When CdN3 (space group P21/c) is calculated with rev-vdW-DF2, the average electron effective mass is 0.57 m_e. We ran SCAN on monoclinic AgTaO3 (space group C2/m) (external pressure of 1.5 GPa) and found that its average electron effective mass is 0.52 m_e.